DFT results

crystal	system	functional	remark	isotropic ²⁷Al HFCC [MHz]	²⁷Al anisotropic hyperfine constant b (A∥ = a + 2b) [MHz]
2H-aluminum nitride	B-for-Al substitution adjacent to a vacant Al site, charge -1, spin 1, about C1 symmetry, nucleus: Al with 4 N at 1.87 to 1.95 Å, 1.95 Å from the atom with the most spin	PBEsol on HSE06 geometries	the isotropic part lacks core polarization	-10.3	0.38